We ran hybrid DFT (HSE06) on ScZrGe$_{2}$As$_{2}$ (P4mm) and found that its density of states within about 0.2 eV of the Fermi energy is 0.348 states/eV per atom.
We ran DFT (r2SCAN) on Cs$_{4}$Pt$_{2}$S$_{2}$TeSe (Cm) (under an applied pressure of 2 GPa) and found that its cell parameter a is 8.529 Å, its lattice constant b is 10.59 Å, its cell length c is 7.568 Å, its density is 6.477 g cm⁻³, its mean nearest-neighbour (NN) spacing is 2.855 Å and its shortest bond length from Se to its first coordination sphere is 2.480 Å.
When Cu$_{7}$Al intermetallic (Fm-3m) is calculated with hybrid DFT (HSE06) (remark: doubtful: it includes the strain energy of another functional's geometry), the formation energy from the elements is -0.1 eV atom⁻¹.
We ran DFT-PBEsol on ordered TaSb$_{0.25}$As$_{1.75}$ (P1) and found that its formation energy from the elements is -0.5 eV atom⁻¹.
When Ti4MoCo5 (P4/mmm) is calculated with DFT-PBEsol, the total magnetic moment per atom is 0.0 μB per atom.
We ran DFT-PBEsol on InGaSSe$_{2}$ (Cc) and found that its static ε$_{r}$ is 9.
We ran PBE0-1/3 on sulfur dioxide (Aea2) and found that its calculated lowest direct band-gap energy E$_{dir}$ is 6.735 eV.
When Sr$_{6}$SnGeO$_{2}$ (Fm-3m) is calculated with MS-PBEl (remark: doubtful: the gap is so narrow that the bands may be crossed or inverted), the calculated bandgap is 0.0 eV.
When Al$_{3}$B$_{2}$P$_{5}$ (Imm2) is calculated with hybrid DFT (HSE06), the calculated bandgap is 1.2 eV.
When PtPdAgIn intermetallic (Cmm2) is calculated with BEEF-vdW, the mean atomic volume is 18 Å^3/atom.
We ran DFT (r2SCAN) on Ru$_{2}$Ni intermetallic (I4/mmm) and found that its basal-plane resistivity scaling figure of merit (ρ$_{0λ}$) is 4.235 10⁻¹⁶ Ω m² and its ρλ figure of merit for c-axis transport is 8.029 10⁻¹⁶ Ω m².
When molybdenum dinitride (P-6m2) (+0.75% biaxial strain parallel to (0001)) is calculated with DFT (r2SCAN), the cell parameter a is 2.931 Å, the cell length c is 3.870 Å, the density is 7.148 g cm⁻³, the mean nearest-neighbour (NN) spacing is 1.630 Å, the shortest bond length from N to its first coordination sphere is 1.397 Å and the longest N bond length in the first coordination shell is 1.397 Å.
When magnesium silver tin sulfide (MgAg$_{2}$SnS$_{4}$) (P-42m) is calculated with DFT (r2SCAN), the mean atomic volume is 24 Å^3/atom.
We ran DFT-PBEsol on SrGeF6 (Fm-3m) (-1.2% biaxial strain in the (111) plane) and found that its static ε$_{r}$ is 5.
When Mg$_{2}$Zn$_{3}$S$_{3}$Te$_{2}$ (R3m) (under uniaxial strain of +2% in the [1-100] direction) is calculated with hybrid DFT (HSE06), the calculated bandgap is 1.5 eV.
When WNi$_{3}$In$_{2}$ intermetallic (P4/mmm) is calculated with DFT (r2SCAN), the formation energy from the elements is 0.0 eV atom⁻¹.